Computed values

HSE06 on r2SCAN geometries predicts that a Zn atom (bonded to 4 O; 3.73 Å from the defect) at an O vacancy holding two H (charge 0; as two H on metals; the missing O was bonded to 2 Ga and 1 Zn; nearest metals Zn at 1.8 Å, Ga at 2.0 Å, Ga at 2.2 Å, In at 3.6 Å and Zn at 3.7 Å) in a-InGaZnO$_{4}$ model prepared by cooling at 270 K/ps (remark: such values missed their lab check; a learned potential made the glass; includes a lasting rearrangement of the glass) has a QCC C_Q for Zn-67 of 28.7 MHz.